{"compound": "TiSnSe4", "space_group": "C2/m", "method": "LDA", "remark": "doubtful: it includes the strain energy of another functional's geometry", "formation energy [eV per atom]": -0.7}
{"compound": "AgLiAl2O4", "space_group": "P-6m2", "method": "GGA-PBEsol", "formation energy [eV per atom]": -2.3}
{"compound": "PtLaSbO6", "space_group": "P-31m", "method": "BEEF-vdW", "formation energy [eV per atom]": -1.8}
{"compound": "NbK2Cl2Br4", "space_group": "C2/m", "method": "r²SCAN", "formation energy [eV per atom]": -1.7}